First-principles data

- hydrogen-terminated germanium (110) with one Ge-H bond per top-layer atom, etch step (*Ge)(*GeH)2Ge• + CF4(g) → (*Ge)(*GeH)2GeF + CF3(g) (the dangling bond taking F from CF4), cell area 1.36 nm²: r2SCAN+rVV10 Ge-F distance at the transition state (a bond that the reaction forms) 2.09 Å, scissile F–C bond length in the transition structure 1.78 angstrom, TS imaginary frequency (lower bound) 588 cm^-1